DFT results

- AlInO$_{3}$ (space group R3m): WC mean electron effective mass 0.26 electron masses
- half-Heusler IrTaGe: PBEsol+SOC mean electron effective mass 0.25 electron masses
- PtSr$_{2}$Se (space group R-3m): r²SCAN mean electron effective mass 0.27 electron masses
- InNbS4 (space group P2/c): r²SCAN (remark: doubtful) mean electron effective mass 0.49 electron masses